Calculated properties

Ba2YbBiO6 (space group R-3)
functional: r2SCAN
quadrupole coupling size (Bi): 4.84 MHz
highest NQR line (Bi): 0.806 MHz
field gradient Vzz (O): 8.42 ×10²¹ V/m²
field gradient's asymmetry (O): 0.09
quadrupole coupling size (O): 5.21 MHz
highest NQR line (O): 1.56 MHz

ZrNiAs (space group P-6m2)
functional: r2SCAN
quadrupole coupling size (Ni): 7.67 MHz
highest NQR line (Ni): 3.83 MHz
field gradient Vzz (As): 0.16 ×10²¹ V/m²
field gradient's asymmetry (As): 0.00
quadrupole coupling size (As): 1.22 MHz
highest NQR line (As): 0.612 MHz